First-principles data

Task: estimate the SevenNet-l3i5 (machine-learned potential) result for Al$_2$In$_3$Ti$_3$ in P$\bar{6}$2m.
Answer: formation energy -0.19 eV per atom